{"formula": "In₂AlAsSb₂", "sg": "Imm2", "case": "at 4.5 GPa", "xc": "r²SCAN", "lattice parameter along the a axis [Å]": 4.309, "b lattice parameter [Å]": 13.03, "unit cell dimension c [Å]": 6.096, "density [g/cm3]": 5.580, "mean nearest-neighbour distance [Å]": 2.557, "smallest first-neighbour distance of aluminum [Å]": 2.472}
{"formula": "PtAgCu₂", "sg": "Pmm2", "xc": "PET-OMat-S (machine-learned potential)", "remark": "without LO-TO splitting", "top zone-centre optical mode [cm-1]": 220}
{"formula": "Zn₂Pd₃", "sg": "Fmmm", "xc": "PET-OMAD-S (machine-learned potential)", "Hill shear modulus [GPa]": 51.25, "Young's modulus (Voigt–Reuss–Hill average) [GPa]": 139.1, "largest normal-mode wavenumber at the simulation cell's Brillouin-zone center [cm-1]": 227.6, "ν (Hill average)": 0.357, "longitudinal wave speed cL in a polycrystal [km s⁻¹]": 4.623, "transverse elastic wave velocity in the polycrystal [km s⁻¹]": 2.180}
{"formula": "CrS₂", "sg": "Fd3̄m", "case": "started as Fd-3m", "xc": "rev-vdW-DF2", "atomic volume [Å^3/atom]": 17}